DFT results

crystal & symmetry & system & method & result \\
\hline
CaFeSb2O6 & R3 & on the lattice of CaFeBi2O6 & CAM-B3LYP & largest local magnetic moment (spin contribution) 3.684 μ_B; median of the optical transition energies 11.56 eV \\
Ba2Au4Sn2SeS5Te2 & P1 & - & PET-OMat-S+D3(BJ) (machine-learned potential) & formation energy -0.70 eV per atom \\
Y5Ge2O12 & C2/m & -1.2% uniaxial strain along [100] & GGA-PBEsol & density of states N(E) averaged over approximately EF ± 0.4 eV 0.658 states/eV per atom; energy difference ΔE with respect to the unstrained lattice 1.284 meV atom⁻¹; applied uniaxial stress (σ > 0 for tension) -2.535 GPa \\
Zr4Ti4CdAg3 & I4mm & constrained to the Zr4Ti4CuAg3 lattice & SOGGA & density of states N(E) averaged over approximately EF ± 0.4 eV 0.875 states/eV per atom \\